crystal & symmetry & system & functional & remark & result \\
\hline
TiPtAuCu & I-4m2 & (100) surface, 7.8 Å film & PBEsol+DMFT & - & largest lasting moment of a d shell in the paramagnet 0.256 μB; largest instantaneous moment of a d shell 1.629 μB; mass enhancement of the quasiparticles 1.173 \\
BeZnTe2 & P3m1 & (11-20) surface, 4.1 Å film & r²SCAN & - & surface energy 0.24 J/m² \\
AlWTa2 & P4/mmm, no. 123 & germanium dopant on an aluminum site, 1/8 substitution & r²SCAN+SOC & - & substitution energy 0.23 eV \\
Pd3Au4FeMn & Cm, no. 8 & - & AM05 & doubtful: it includes the strain energy of another functional's geometry & formation energy -0.08 eV per atom \\
LiTlCl4 & C2/m & sheet, 3 layers & MACE-MPA-0+D3(BJ) (machine-learned potential) & - & cleavage energy 0.18 J/m² \\
Mo2TaTi & P4/mmm, no. 123 & niobium dopant on a tantalum site, 1/8 substitution & r²SCAN & - & density of states within about 0.4 eV of the Fermi level 1.173 states/eV per atom \\
Ir3RhAl4 & I4/mmm & - & r²SCAN+SOC & - & density of states within about 0.2 eV of the Fermi level 0.269 states/eV per atom \\
Al3IrTa2 & P63/mmc, no. 194 & - & r²SCAN & - & lattice constant a 5.130 Å; lattice constant c 8.029 Å; density 11.53 g/cm³; mean distance to the nearest neighbour 2.630 Å; shortest distance between two atoms 2.510 Å \\
ZnCdBa2O2S2(11-20) slab & P3m1, no. 156 & 8.2 Å thick & HSE & - & calculated band gap 3.38 eV \\
La2NiPtO6 & P21/c & - & r²SCAN & - & volume 12.4 Å³ per atom \\
CdZn3O4 & R-3m & Al substituting for Zn (site 2 of 2), 16.7% Al & PBEsol+U & doubtful & net spin moment of the cell 0.084 μB; largest spin moment on one atom 0.024 μB \\
Sn3CuAg11Sb & Pmm2, no. 25 & neutral silver interstitial, relative to the pure elements, supercell of 32 atoms & BEEF-vdW & doubtful: it includes the strain energy of another functional's geometry & formation energy 2.37 eV \\
PtIrRaSe6 & P312, no. 149 & - & r²SCAN & - & formation energy -0.55 eV per atom \\
La4TeSe2S5 & P1, no. 1 & - & PET-OMAD-S (machine-learned potential) & - & bulk modulus 51 GPa \\
AgNi2Zr2 & P4/mbm, no. 127 & - & r²SCAN+rVV10 & - & volume 16.3 Å³ per atom \\
Au2TlRbI4(010) slab & I222, no. 23 & 8.5 Å thick & SCAN+rVV10 & - & calculated smallest direct gap 2.860 eV \\